{"compound": "tetragonal InSc₂YN₄", "space_group": "I4̄m2", "method": "PW91", "remark": "doubtful: it includes the strain energy of another functional's geometry", "heat of formation [eV per atom]": -1.52}
{"compound": "trigonal GaBP₂", "space_group": "P3m1", "system": "neutral point defect B_Ga, 36-atom supercell, referenced to the pure elements", "method": "DFT-PBE", "remark": "doubtful: it includes the strain energy of another functional's geometry", "formation enthalpy [eV]": -0.97}
{"compound": "monoclinic VTiSe₂Te₂", "space_group": "Pm", "system": "2D form, 1 ML", "method": "PBE+D3(BJ)", "magnetic moment per atom [Bohr magnetons per atom]": 0.23}
{"compound": "hexagonal beryllium fluoride", "space_group": "P6₂22", "system": "point defect Ga_Be, substitution level 1/9", "method": "DFT-PBEsol", "lattice constant a [Å]": 4.893, "unit-cell parameter c [Å]": 5.503, "average bond length at the dopant site (4 nearest neighbors) [Å]": 1.971, "change in cell volume per atom [%]": 2.790}
{"compound": "Pt2GeSi", "space_group": "Pmn21", "system": "(100) surface, 3.6 Å film", "method": "PW91", "computed bandgap [eV]": 0.00}
{"compound": "PdCd3", "space_group": "Pm-3m", "system": "(111) surface, 4.8 Å film", "method": "DFT-PBEsol", "surface formation energy [J/m2]": 0.75}
{"compound": "monoclinic Li₃Tl₂KI₃Br₃", "space_group": "Cm", "method": "DFT-PBEsol", "ε(0)": 17.1}
{"compound": "(1 0 0)-oriented monoclinic Ni₂Ir₃ surface", "space_group": "C2/m", "system": "film thickness 3.8 Å", "method": "DFT-PBEsol", "DOS within ~0.2 eV of E_F [states/eV per atom]": 1.804}
{"compound": "WMoSSe3", "space_group": "P3m1", "system": "neutral Mo-on-S antisite, 24-atom cell, from the pure elements", "method": "rev-vdW-DF2", "formation enthalpy [eV]": 5.46}
{"compound": "monoclinic Al₂Ga₃InN₆", "space_group": "Pm", "system": "point defect Sc_Al (site 2 of 2), substitution level 1/4", "method": "r²SCANh", "computed maximum bandgap in the neighbourhood of the Fermi energy [eV]": 2.580, "computed gap between the highest occupied and lowest unoccupied levels [eV]": 2.580}
{"compound": "rhombohedral Al₄AgCo", "space_group": "R3̄m", "system": "point defect Ga_Co, substitution level 1/4", "method": "DFT-PBE", "DOS within ~0.4 eV of E_F [states/eV per atom]": 0.446}
{"compound": "hexagonal AlLiSr", "space_group": "P6₃/mmc", "method": "SevenNet-l3i5 (machine-learned potential)", "volume [Å3/atom]": 28.3}
{"compound": "rhombohedral Zr₄CN₃", "space_group": "R3̄m", "system": "neutral point defect N_C, 32-atom supercell, referenced to the pure elements", "method": "MACE-MPA-0 (machine-learned potential)", "formation enthalpy [eV]": -1.66}
{"compound": "rhombohedral YKS₂", "space_group": "R3̄m", "method": "PET-OMat-S (machine-learned potential)", "heat of formation [eV per atom]": -1.91}
{"compound": "Mo2N", "space_group": "R-3m", "system": "(10-11) surface, 12.2 Å film", "method": "DFT (LDA)", "DOS within ~0.2 eV of E_F [states/eV per atom]": 0.620}
{"compound": "WMo2", "space_group": "Fmmm", "system": "(001) surface, 19.9 Å film", "method": "DFT-PBEsol", "average nearest-neighbor distance [Å]": 2.681, "film thickness t from the outermost nuclear positions [Å]": 17.57, "shortest interatomic distance d_min [Å]": 2.643}
{"compound": "monoclinic Sn₂GeSiO₈", "space_group": "C2", "method": "SevenNet-0 (machine-learned potential)", "remark": "doubtful: the cell and its end members may not have kept one structure", "enthalpy of mixing ΔH_mix from the C2 end members Ge₃SiO₈ and Sn₃SiO₈ [meV per atom]": -10.44}
{"compound": "monoclinic SnZrS₄", "space_group": "P2/m", "system": "2D form, 1 ML", "method": "DFT (LDA)", "heat of formation [eV per atom]": -1.05}
{"compound": "(1 0 0)-oriented rutile titanium dioxide surface", "space_group": "P4₂/mnm", "system": "film thickness 11.5 Å", "method": "DFT-HSE06", "electron affinity [eV]": 5.02, "observed": "TiO2 (rutile, P42/mnm): electron affinity = 3.9 eV (approximate)"}
{"compound": "rhombohedral GaInNAs", "space_group": "R3m", "method": "DFT (LDA)", "lattice constant a [Å]": 3.589, "unit-cell parameter c [Å]": 19.58, "mass density [g/cm3]": 6.237, "average nearest-neighbor distance [Å]": 2.217, "shortest interatomic distance d_min [Å]": 2.122}
{"compound": "GdRuPdSi2", "space_group": "I-4m2", "system": "(100) surface, 8.2 Å film", "method": "SevenNet-l3i5 (machine-learned potential)", "surface formation energy [J/m2]": 1.40}
{"compound": "(1 1 0)-oriented L10 PtCo surface", "system": "film thickness 5.7 Å", "method": "rVV10", "computed bandgap [eV]": 0.00, "observed": "bulk PtCo (phase not stated): band gap = 0 eV (metallic, no gap)"}
{"compound": "Ru2GeSi", "space_group": "P4/mmm", "system": "As substituting for Si, 12.5% As", "method": "DFT-PBEsol", "DOS within ~0.4 eV of E_F [states/eV per atom]": 0.223}
{"compound": "monoclinic Lu₄S₅O", "space_group": "C2", "method": "DFT-r2SCAN", "reciprocal of the direction-averaged inverse hole effective mass [m_0]": 0.994, "maximum phonon frequency at Γ (simulation cell) [cm^-1]": 413.3, "enthalpy of mixing ΔH_mix from the R3̄c end members Lu₂S₃ and Lu₂O₃ [meV per atom]": 80.06}